compound  space group  system  functional  remark  magnetic moment [μ_B/atom]
(001)-oriented Pb2RuNaO6 surface  P2_1/c  slab thickness = 12.1 Å  DFT-PBEsol  -  0.10
CrPd2Au6  C2/m  -  DFT (LDA)  not the ground state  0.44
Mn4Fe4Co  I4/mmm  -  MS0  -  1.59
thallium manganese chloride (TlMnCl3)  Pnma  (001) facet, slab thickness = 21.7 Å  DFT-r2SCAN  -  1.00
Mn2Ge  -  (10-10) film, approximately 14 Å thick, with Fe on the outermost Mn sites  BEEF-vdW  -  1.54
(10-10)-oriented PdCo2 surface  P-62m  slab thickness = 11.7 Å  DFT-PBEsol  -  1.32
NbMnRu2  C2/m  -  DFT-r2SCAN  -  1.00
(100)-oriented Ni3Fe7 surface  C2/m  slab thickness = 18.8 Å  DFT-HSE06  -  2.28
Nb3WCo2  P4/mmm  -  optB88-vdW  doubtful: the result may owe much to the strain of another method's geometry  0.49
Ce2Fe2O3S2  I4/mmm  -  rMS-RPBEl  doubtful  0.66
SrCrMn2F8  Cmmm  (100) surface, 10.5 Å film  DFT-PBEsol  not the ground state  1.17
(100)-oriented Co7V3 surface  C2/m  slab thickness = 12.4 Å  EV93  doubtful  0.28
Co2PdNi2  R-3m  (10-11) surface, 4.4 Å film  DFT-r2SCAN  -  1.19
Cu4PtCo2  P1  -  DFT-PBEsol  -  0.48
(100)-oriented MoRbPO5Cl surface  P4/nmm  slab thickness = 12.9 Å  DFT (LDA)  -  0.11
antiperovskite Co3InN  -  -  DFT-PBEsol  -  0.52
MnHf6AsP  P-6  -  DFT-r2SCAN  -  0.22
(001)-oriented Co5FeMn6 surface  Immm  slab thickness = 11.9 Å  DFT-r2SCAN  -  2.59
(110)-oriented Heusler InPd2Gd surface  -  slab thickness = 4.8 Å  PBEsol+SOC  -  1.74
(110)-oriented MoCrAs2 surface  Pmc2_1  slab thickness = 14.5 Å  DFT-r2SCAN  doubtful  0.49
(0001)-oriented Sn2V surface  P6_422  slab thickness = 4.9 Å  HSEsol  -  1.17
Co10RhRuMo2W2  Imm2  -  DFT-r2SCAN  -  0.34
Co2CuSrF8  Cmmm  -  r2SCAN+rVV10  -  0.58
Ni2Co5  -  (001) film, parent-cubic {210} orientation, thickness of about 11 Å, with replacement of the outermost cobalt by copper  HISS  doubtful: the run may have ended in a false, metastable or unconverged electronic or spin state  1.33